Calculated properties

Formula  Symmetry  Method  Result
C<sub>17</sub>H<sub>16</sub>O<sub>2</sub>S  P-1  r2SCAN+rVV10  V/N 9.1 A^3/atom
SrAl2  P4/nmm  r²SCAN  plasma frequency 2.20 eV; rms band velocity at the Fermi level 5.11 ×10⁵ m/s; ρ·λ 58.9 ×10⁻¹⁶ Ω m²; minimum plasma frequency 0.82 eV; Drude plasma energy (maximum over directions) 2.63 eV; ρλ along the most favorable axis 42.8 ×10⁻¹⁶ Ω m²
MgHf2Ti  P4/mmm  r²SCAN  lightness (L*) 82; a* value 0.00; b* value 2; chroma C* 2
Rh<sub>3</sub>Zn<sub>2</sub>  P4/mmm  r²SCAN  enthalpy of formation -0.30 eV/atom
Y<sub>3</sub>HfP<sub>4</sub>  Cmmm  r²SCAN  Fermi-level DOS projected onto Y 4d orbitals (per eV per Y atom) 0.24; Fermi-level DOS projected onto Hf 5d orbitals (per eV per Hf atom) 0.43; Fermi-level DOS projected onto P 3p orbitals (per eV per P atom) 0.077
BaLa<sub>2</sub>ScO<sub>5</sub>  Immm  r²SCAN  fraction of incident sunlight absorbed by an opaque specimen 80 %; T<sub>lum</sub> (film thickness 10 nm) 84 %; width of the photon-energy range with hyperbolic dispersion 0.00 eV; mean ε2 over 800–2500 nm (interband only, no Drude term) 6.4
Ni4GaAl  C2/m  r²SCAN  absolute value of the nuclear quadrupole coupling constant of aluminum 2.18 MHz; highest pure quadrupole resonance frequency of aluminum 0.645 MHz
Ru<sub>2</sub>B<sub>3</sub>  P6<sub>3</sub>/mmc  r²SCAN  reflectivity (450 nm) 44 %; reflectivity (550 nm) 39 %; reflectivity (633 nm) 39 %; reflectivity (650 nm) 40 %
TiNb<sub>5</sub>Rh<sub>6</sub>  Immm  r²SCAN  average Bader charge of Ti 1.51 e; average Bader charge of Nb 1.06 e; average Bader charge of Rh -1.13 e
Y8CuTe4Se3  R-3m  r2SCAN+rVV10  width of the photon-energy range with hyperbolic dispersion 0.00 eV; mean ε2 over 800–2500 nm (interband only, no Drude term) 23
NaMg<sub>2</sub>NpO<sub>6</sub>  R3  r²SCAN  m<sub>e</sub>* (DOS) 45 m_e; N<sub>C</sub> (300 K) 7.6e+21 cm⁻³; CB1–CB2 separation 0.84 eV; effective mass of holes 3.8 m_e; hole density-of-states effective mass 14 m_e; hole effective density of states (Nv) at room temperature 1.3e+21 cm⁻³
Nb3Mn4Al  P4/mmm  r²SCAN  Fermi-level DOS projected onto Nb 4d orbitals (per eV per Nb atom) 0.41; Fermi-level DOS projected onto Mn 3d orbitals (per eV per Mn atom) 0.34; Fermi-level DOS projected onto Al 3p orbitals (per eV per Al atom) 0.21
KGdTe2O8  Cmcm  r²SCAN  K 3p PDOS per atom integrated over occupied states 6.0; centre of gravity of the occupied K 3p states with respect to the top of the valence band -10.93 eV; Gd 5d PDOS per atom integrated over occupied states 1.1; centre of gravity of the occupied Gd 5d states with respect to the top of the valence band -3.06 eV; Gd 4f PDOS per atom integrated over occupied states 7.1; centre of gravity of the occupied Gd 4f states with respect to the top of the valence band -2.50 eV
CsAuSiH<sub>6</sub>  P1  r²SCAN  Si–H nearest-neighbor distance 1.47 Å; Au–H nearest-neighbor distance 1.64 Å; Cs–H nearest-neighbor distance 2.88 Å
Sr<sub>2</sub>EuTeO<sub>6</sub>  P2<sub>1</sub>/c  r²SCAN  net magnetic moment μ 0.70 μB/atom
CaFe<sub>2</sub>Ga<sub>9</sub>  P6/mmm  r²SCAN  bulk elastic modulus 82 GPa